DFT results

tetragonal Li3AgCl4 (I-42m)
functional: DFT (PBEsol)
remark: without LO-TO splitting
maximum zone-center phonon frequency (no LO-TO splitting): 374 cm⁻¹

Sr2Au3Pb (R-3m), on the lattice of Sr2Au3Ge
functional: HSE06 hybrid DFT
remark: without LO-TO splitting
maximum zone-center phonon frequency (no LO-TO splitting): 172 cm⁻¹